First-principles data

magnesium copper arsenide (MgCuAs) in I4₁md, #109 was studied in MACE-MPA-0 (machine-learned potential), where its heat of formation equals -0.2 eV per atom.
the Cr-Pd-Ga compound Cr₆PdGa in Pm3̄, #200 was studied in PET-OMat-S (machine-learned potential), where its heat of formation equals 0.1 eV per atom.
Within DFT-LDA, S₂Sb₂Sn₂Te₃ in Cm, #8 (remark: doubtful: it includes the strain energy of another functional's geometry) is found to have a heat of formation of -0.2 eV per atom.
Within r²SCAN, ScNaV2O7 in C2 is found to have a heat of formation of -2.9 eV per atom.
Within r²SCAN, the Mn-Au compound MnAu₄ in C2/m, #12 (remark: not the ground state; doubtful: it includes the strain energy of another functional's geometry) is found to have a heat of formation of -0.2 eV per atom.
Within r²SCAN, L10 iron palladium (remark: doubtful: it includes the strain energy of another functional's geometry) is found to have a heat of formation of -0.1 eV per atom.
Within HSE, the Cd-Sn-Bi compound CdSnBi₂ in Pmmn, #59 (remark: doubtful: it includes the strain energy of another functional's geometry) is found to have a heat of formation of 0.1 eV per atom.
Within optPBE-vdW, ordered In₂Se₀.₅S₀.₅ in P3̄m1, #164 is found to have a heat of formation of -0.4 eV per atom.
zinc titanium oxide (Zn₆TiO₈) in Fm3̄m, #225 was studied in SevenNet-0 (machine-learned potential), where its heat of formation equals -1.7 eV per atom.
strontium chromium niobium oxide (Sr₂CrNbO₆) in C2/m, #12 (FM) was studied in GGA-PBEsol, where its heat of formation equals -2.9 eV per atom.
the Ta-Ir-Al compound Ta₃Ir₄Al in P4/mmm, #123 was studied in SOGGA, where its heat of formation equals -0.7 eV per atom.
the W-Cr-Pd compound WCrPd₄ in P4/mmm, #123 was studied in PET-OMat-S (machine-learned potential) (remark: not the ground state), where its heat of formation equals 0.0 eV per atom.
Within PET-MAD-S 1.6 (machine-learned potential), Sc5Bi4Se in Immm is found to have a heat of formation of -1.0 eV per atom.
Within r2SCAN+rVV10, WMo3S7Te in Pm is found to have a heat of formation of -0.9 eV per atom.
ordered Hg₀.₂Cd₀.₈Te in R3m, #160 was studied in GGA-PBEsol, where its heat of formation equals -0.3 eV per atom.
Within HSE, the Zr-Ag-Au-Cd compound Zr₂AgAuCd₄ in Amm2, #38 is found to have a heat of formation of -0.2 eV per atom.